Crystal  Symmetry  System  Functional  Remark  Substitution energy E_sub [eV]
Mg14YSn  Amm2  point defect Cd_{Mg} (site 4 of 7), 1 in 42  r2SCAN+D3(BJ)-ATM  -  -0.34
ZrRh3B  Pm-3m  point defect Au_{Rh}, 1 in 24  PET-MAD-S 1.6 (machine-learned potential)  -  1.64
SnSi5Ge6  P2  P substituting for Ge (next to 3 Si and 1 Sn), 1 in 12  PET-OMat-S (machine-learned potential)  -  0.09
LaYNi4Ga2  P-6m2  Co substituting for Ni (next to 3 Ga, 1 La, 3 Ni and 3 Y), 1 in 16  PBEsol  -  0.52
β-Mn3Al9Si  -  point defect Ag_{Mn}, 1 in 6  MS0  -  1.64
Rh2CuAl  P4/mmm  Ga substituting for Al, 1 in 8  AM05  doubtful: it includes the strain energy of another functional's geometry  0.58
orthorhombic Ga2Se3  Imm2  Cd substituting for Ga, 1 in 18  HSE06  -  0.99
Nb5Se4  I4/m  point defect Pb_{Nb} (7-fold site), 1 in 15  HSE06  -  3.64
TiGeO4  Cmmm  point defect Ga_{Ge}, 1 in 4  MACE-MPA-0 (machine-learned potential)  -  0.68
GeBi2Te4  R-3m  Ca substituting for Bi, 1 in 8  r²SCAN  doubtful: it includes the strain energy of another functional's geometry  -2.43
VWSi4  P4/mmm  point defect Ga_{Si} (next to 5 Si, 1 V and 4 W), 1 in 16  optB88-vdW  doubtful: it includes the strain energy of another functional's geometry  0.69
Hf3Ta2NbN6  P3m1  point defect C_{N} (site 4 of 6), 1 in 24  SCAN+rVV10  doubtful: it includes the strain energy of another functional's geometry  1.55
Nb6Zn7  R-3m  Ga substituting for Zn (6-fold site), 1 in 28  r²SCAN  -  -0.56
WFeCo2  P4/mmm  point defect Au_{Fe}, 1 in 8  r²SCAN  -  1.11
SrZn5  P6/mmm  point defect Cu_{Zn} (6-fold site), 1 in 30  r²SCAN  -  0.18
CaC2-type yttrium dicarbide  -  point defect W_{Y}, 1 in 16  PET-MAD-S 1.6 (machine-learned potential)  -  4.69